First-principles data

formula	symmetry	functional	theoretical energy band gap [eV]	experimental value
alpha-PbSnF4	P4/nmm	r2SCAN+rVV10	3.63	PbSnF4 (fluorite, Fm-3m): band gap = 3.5 eV (quenched to room temperature)